{"compound": "amorphous SiO2 with 4.1 OH/nm²", "system": "reaction O-H* + Ru(tmm)(CO)3 → O-Ru(CO)3(tmm·H)* (Ru(tmm)(CO)3 = tricarbonyl(trimethylenemethane)ruthenium) at a full inhibitor layer of tris(dimethylamino)(methyl)silane (bound by SiMe(NMe2)3 + H* → SiC5H15N2* + C2H7N; 1.4 per nm²), lateral cell area 1.45 nm², under 10 Pa of gas", "method": "transition-state theory on ωB97M-V//r2SCAN+rVV10", "remark": "not checked against measurements; from a constrained structure, not a true saddle; one patch of a glass that a learned potential made; the product can fall back, so it assumes a further step that takes 1 s; the slab has a lower form; with estimated vibrations", "log10 of the site-normalized net reaction rate in s⁻¹ at 150 °C, with competing channels neglected": -12.7, "log10 of the site-normalized net reaction rate in s⁻¹ at 250 °C, with competing channels neglected": -11.3, "log10 of the site-normalized net reaction rate in s⁻¹ at 350 °C, with competing channels neglected": -11.7}
{"compound": "amorphous Al2O3 with 7.2 OH/nm²", "system": "reaction [C4H7O2]* + MoCl5 → Cl* + [C4H7O2]MoCl4* at a full inhibitor layer of butanoic acid (bound by nPrCOOH + OH* → C4H7O2* + H2O; 4.5 per nm²), lateral cell area 1.11 nm², under 10 Pa of gas", "method": "transition-state theory on rev-vdW-DF2//r2SCAN+rVV10", "remark": "not checked against measurements; from a constrained structure, not a true saddle; in the adsorbed product the ligand only bridges to the surface; one patch of a glass that a learned potential made; the constraint may raise the top; the product can fall back, so it assumes a further step that takes 1 s; the slab has a lower form; with estimated vibrations", "log10 of the site-normalized net reaction rate in s⁻¹ at 250 °C, with competing channels neglected": -11.3, "log10 of the site-normalized net reaction rate in s⁻¹ at 400 °C, with competing channels neglected": -12.3, "log10 of the site-normalized net reaction rate in s⁻¹ at 550 °C, with competing channels neglected": -12.9}
{"compound": "amorphous Si3N4, surface groups: 4.3 NH2/nm² + 4.3 NH/nm²", "system": "reaction [C11H19O2]* + MoO2Cl2 → Cl* + [C11H19O2]MoO2Cl at a full inhibitor layer of 2,2,6,6-tetramethyl-3,5-heptanedione (enol) (bound by Hthd + NH2* → C11H19O2* + NH3; 1.7 per nm²), less one molecule per cell,, lateral cell area 1.16 nm², under 10 Pa of gas", "method": "transition-state theory on r2SCAN+rVV10", "remark": "not checked against measurements; its edge-sharing tetrahedra may be unusually reactive; one patch of a glass that a learned potential made; the reference layer relaxed to a lower form; the slab has a lower form; with estimated vibrations", "log10 of the site-normalized net reaction rate in s⁻¹ at 250 °C, with competing channels neglected": -17.4, "log10 of the site-normalized net reaction rate in s⁻¹ at 400 °C, with competing channels neglected": -13.6, "log10 of the site-normalized net reaction rate in s⁻¹ at 550 °C, with competing channels neglected": -11.2}
{"compound": "bare W(110)", "system": "reaction HfCp(NMe2)3 → C11H22HfN3* + H* (by C-H scission; HfCp(NMe2)3 = (cyclopentadienyl)tris(dimethylamido)hafnium), 1.13 nm² cell, gas at 10 Pa", "method": "transition-state theory on optB88-vdW//r2SCAN+rVV10", "remark": "r2SCAN+rVV10 missed its lab check on sticking probabilities; assumes that the H is carried off; crowded by its periodic images; the adsorbed molecule has a nearly broken bond", "log10 of the site-normalized net reaction rate in s⁻¹ at 150 °C, with competing channels neglected": 3.0, "log10 of the site-normalized net reaction rate in s⁻¹ at 250 °C, with competing channels neglected": 3.9, "log10 of the site-normalized net reaction rate in s⁻¹ at 350 °C, with competing channels neglected": 4.0, "log10 of the site-normalized net reaction rate in s⁻¹ at 450 °C, with competing channels neglected": 4.0}